Computed values

DFT-r2SCAN gives pyrochlore Gd2Mo2O7 a heat of formation of -2.9 eV per atom.
DFT-r2SCAN predicts that O8Te2Zr (space group C2/c) has a heat of formation of -1.7 eV per atom.
DFT-r2SCAN gives FeNbSn (space group P-62m) a heat of formation of 0.1 eV per atom.
DFT-r2SCAN predicts that Ba3CaHfLi3LuO9 (space group C222_1) has a heat of formation of -3.0 eV per atom.
DFT-r2SCAN gives CoNa2O4Zn (space group P2/c) a heat of formation of -1.5 eV per atom.
DFT-r2SCAN predicts that AlCuTe2 (space group P-4m2) has a heat of formation of -0.4 eV per atom.
DFT-r2SCAN gives Co4Si2Zr (space group P4_2/mnm) a heat of formation of -0.5 eV per atom.
r2SCAN+rVV10 predicts that Na3VSe4 (space group R3c) has a heat of formation of -1.1 eV per atom.